{"compound": "Sr6La2Al5Ta3O24", "space_group": "No. 166", "method": "DFT-r2SCAN", "minimum Al–O interatomic distance [Å]": 1.90, "minimum Ta–O interatomic distance [Å]": 1.97, "minimum La–O interatomic distance [Å]": 2.60, "minimum Sr–O interatomic distance [Å]": 2.68}
{"compound": "Ca4IrPt", "space_group": "C2/c", "method": "DFT-r2SCAN", "number of electrons in occupied 5d states per Ir atom": 8.8, "normalized first moment of the occupied Ir 5d projected density of states about E_F [eV]": -1.91, "number of electrons in occupied 5d states per Pt atom": 9.6, "normalized first moment of the occupied Pt 5d projected density of states about E_F [eV]": -2.88}
{"compound": "PdTl2", "space_group": "I4/mcm", "method": "DFT-r2SCAN", "Pd-site V_zz [×10²¹ V/m²]": -4.57, "η of the EFG at Pd": 0.00, "magnitude of the Pd quadrupole coupling constant [MHz]": 72.9, "highest nuclear quadrupole resonance frequency of palladium [MHz]": 21.9, "Tl-site V_zz [×10²¹ V/m²]": -28.7, "η of the EFG at Tl": 0.71}
{"compound": "Ca3SiN", "space_group": "No. 221", "method": "DFT-r2SCAN", "color coordinate L*": 49, "CIE 1976 a* coordinate": -5, "CIE 1976 b* coordinate": -13, "C* (CIELAB color)": 14}
{"compound": "Sr3Ir2O9 (strontium iridium oxide)", "space_group": "No. 167", "method": "DFT-r2SCAN", "magnitude of the Ir spin magnetic moment with spin-orbit coupling [μ_B]": 0.88}
{"compound": "Y-Au-Al compound Y2Au6Al", "space_group": "No. 164", "method": "DFT-r2SCAN", "Al-site V_zz [×10²¹ V/m²]": -0.40, "η of the EFG at Al": 0.00, "magnitude of the Al quadrupole coupling constant [MHz]": 1.41, "highest nuclear quadrupole resonance frequency of aluminum [MHz]": 0.423}
{"compound": "Tl2EuCl8", "space_group": "P2/c", "method": "r2SCAN+rVV10", "magnetic moment per atom [μB/atom]": 0.0}
{"compound": "MgPa2S5", "space_group": "Pbam", "method": "DFT-HSE06", "calculated E_g [eV]": 0.7}
{"compound": "Zr3RhC (zirconium rhodium carbide)", "space_group": "No. 63", "method": "DFT-r2SCAN", "ε_1 at 633 nm": -0.86, "ε″(633 nm)": 19}
{"compound": "In2Se2S", "space_group": "No. 12", "method": "DFT-HSE06", "calculated E_g [eV]": 2.0}
{"compound": "Rb3Sr(PO4)2", "space_group": "C2/m", "method": "r2SCAN shifted to the HSE06 gap", "refractive index at 589 nm in a direction 38° from the a axis": 0.00, "refractive index n_b at 589 nm": 1.58, "refractive index n for 589 nm light polarised at 32° to the c axis": 1.63}
{"compound": "Cr4SnSe8", "space_group": "F-43m", "method": "DFT-r2SCAN", "normalized first moment of the occupied Se 4p projected density of states about E_F [eV]": -2.70}
{"compound": "Zn-Al-Sn compound ZnAlSn", "space_group": "No. 129", "method": "DFT-r2SCAN", "bulk modulus B_0 [GPa]": 66}
{"compound": "Sr2GaOsO6", "space_group": "Fm-3m", "method": "DFT-r2SCAN", "magnetic moment per atom [μB/atom]": 0.0}
{"compound": "CuAu4Si (copper gold silicide)", "space_group": "No. 123", "method": "DFT-r2SCAN", "color coordinate L*": 88, "CIE 1976 a* coordinate": 2, "CIE 1976 b* coordinate": 9, "C* (CIELAB color)": 10}
{"compound": "Na5AuCl4", "space_group": "I4/mmm", "method": "r2SCAN+rVV10 shifted to the HSE06 gap", "calculated absorption onset energy minus bandgap [eV]": 1.01, "optical absorption edge at 10 μm⁻¹ (direct transitions only) [eV]": 3.33, "α_dir(589 nm) [per μm]": 0.00, "theoretical maximum power conversion efficiency of a 0.5 μm thick solar cell from direct absorption [%]": 1.4}
{"compound": "Mg3FeO4", "space_group": "P-1", "method": "DFT-HSE06", "calculated E_g (direct) [eV]": 3.61}
{"compound": "Sr-Pd-Cu-Ga compound Sr2Pd4CuGa3", "space_group": "No. 115", "method": "DFT-r2SCAN", "unscreened Drude plasma energy [eV]": 4.69, "minimum Drude plasma frequency over polarization directions [eV]": 3.44, "lowest plasmon energy ħω_pl [eV]": 11.49, "plasmonic quality factor −ε_1/ε_2 at 633 nm": 0.88, "solar-weighted absorptance of an optically thick sample [%]": 32, "T_lum (film thickness 10 nm) [%]": 40}
{"compound": "sodalite-type Ca4Al6O13", "method": "r2SCAN shifted to the HSE06 gap", "optical absorption edge at 10 μm⁻¹ (direct transitions only) [eV]": 6.68, "α_dir(589 nm) [per μm]": 0.00, "theoretical maximum power conversion efficiency of a 0.5 μm thick solar cell from direct absorption [%]": 0.0}
{"compound": "Tl5Sb2Br12", "space_group": "C2/m", "method": "r2SCAN+rVV10", "magnetic moment per atom [μB/atom]": 0.0}
{"compound": "C27H24FeN2", "space_group": "No. 1", "method": "r2SCAN+rVV10", "b-axis hole effective mass [m0]": 10, "m_h* (3° from a) [m0]": 40}
{"compound": "Ba-Ru-Ga compound BaRu2Ga9", "space_group": "No. 191", "method": "DFT-r2SCAN", "minimum Ru–Ga interatomic distance [Å]": 2.36, "minimum Ba–Ga interatomic distance [Å]": 3.53}
{"compound": "YNi2Sb", "space_group": "P63/mmc", "method": "DFT-r2SCAN", "Y 4d PDOS at E_F (states/eV/Y atom)": 0.48, "Ni 3d PDOS at E_F (states/eV/Ni atom)": 0.44, "Sb 5s PDOS at E_F (states/eV/Sb atom)": 0.016, "Sb 5p PDOS at E_F (states/eV/Sb atom)": 0.30}
{"compound": "C10H8Cl4CuN2", "space_group": "P-1", "method": "r2SCAN+rVV10", "E_above_hull [meV per atom]": 295, "energy of cohesion [eV/atom]": 4.73, "density [g/cm^3]": 1.93}
{"compound": "UTeBr", "space_group": "No. 59", "method": "r2SCAN+rVV10", "magnetic moment per atom [μB/atom]": 0.0}
{"compound": "La2Co2Cl", "space_group": "P-6m2", "method": "DFT-r2SCAN", "mean La Bader volume [Å^3]": 25.0, "mean Co Bader volume [Å^3]": 19.0, "mean Cl Bader volume [Å^3]": 30.8}
{"compound": "Y-Ga-Sn compound Y6GaSn2", "space_group": "No. 189", "method": "DFT-r2SCAN", "remark": "metallic, and in good metals electrons carry most of the heat", "B/G": 1.52, "v_l [km s⁻¹]": 4.60, "transverse wave speed c_T [km s⁻¹]": 2.72, "average acoustic velocity [km s⁻¹]": 3.02, "θ_Debye [K]": 294, "minimum lattice thermal conductivity κ_min [W m⁻¹ K⁻¹]": 0.60}
{"compound": "Zr-Ir-Pd compound Zr6IrPd5", "space_group": "No. 71", "method": "DFT-r2SCAN", "number of electrons in occupied 4d states per Zr atom": 2.9, "normalized first moment of the occupied Zr 4d projected density of states about E_F [eV]": -2.54, "number of electrons in occupied 5d states per Ir atom": 7.9, "normalized first moment of the occupied Ir 5d projected density of states about E_F [eV]": -3.60, "number of electrons in occupied 4d states per Pd atom": 9.2, "normalized first moment of the occupied Pd 4d projected density of states about E_F [eV]": -3.79}
{"compound": "AgTeSe2", "space_group": "No. 31", "method": "r2SCAN+rVV10", "ε_1 at 633 nm": 8.5, "ε″(633 nm)": 6.5}
{"compound": "Ac5NpN6 (actinium neptunium nitride)", "space_group": "No. 12", "method": "DFT-r2SCAN", "saturation magnetisation μ_0M_s [T]": 0.15, "spin polarization P at the Fermi energy [%]": 26}
{"compound": "FrRb2As (francium rubidium arsenide)", "space_group": "No. 63", "method": "DFT-HSE06", "calculated energy gap including spin-orbit interaction [eV]": 0.00}
{"compound": "Ca2Pd6Ge (calcium palladium germanide)", "space_group": "No. 164", "method": "DFT-r2SCAN", "color coordinate L*": 78, "CIE 1976 a* coordinate": 1, "CIE 1976 b* coordinate": 3, "C* (CIELAB color)": 3}